We ran HSE06 on V_N–Ga_Al in AlN (charge +2, spin 1/2, about Cs symmetry) and found that its net spin on all the Al atoms is 0.48 electrons, its net spin on all the Ga atoms is 0.22 electrons and its net spin on all the N atoms is 0.30 electrons.

When Zn_Al–Cl_O in alpha-Al2O3 (charge +1, spin 1/2, about C1 symmetry) is calculated with PBEsol on HSE06 geometries, the net spin on all the Al atoms is -0.01 electrons, the net spin on all the Cl atoms is 0.01 electrons, the net spin on all the O atoms is 0.99 electrons and the net spin on all the Zn atoms is 0.01 electrons.

When F_O–Al_Si in zircon-type ZrSiO4 (charge -1, spin 1/2, about Cs symmetry) is calculated with PBEsol on HSE06 geometries, the net spin on all the Al atoms is 0.00 electrons, the net spin on all the F atoms is 0.03 electrons, the net spin on all the O atoms is 0.17 electrons, the net spin on all the Si atoms is 0.03 electrons and the net spin on all the Zr atoms is 0.77 electrons.